Calculated properties

Within PW91, rock salt hafnium monocarbide (space group #225) is found to have a density of states within about 0.2 eV of the Fermi energy of 0.140 states/eV per atom.